PBEsol+DMFT run on CuPd2 (I4/mmm), in the unit cell of Au2Cu finished: largest persistent d-electron local moment in the paramagnet = 0.077 μ_B, largest instantaneous d-shell moment m_inst = 0.628 μ_B, quasiparticle mass enhancement = 1.103
PET-OMat-S (machine-learned potential) run on ScAgGa (Imm2) finished: atomic volume = 18.9 A^3/atom
r2SCAN meta-GGA run on C4HgN4SSe3Zn (P1) (remark: without LO-TO splitting) finished: highest Γ-point phonon frequency = 2214 1/cm
HSE12s run on CSi6Sn3 (Imm2), biaxially strained by +2% in the (001) plane finished: theoretical VBM–CBM gap = 0.00 eV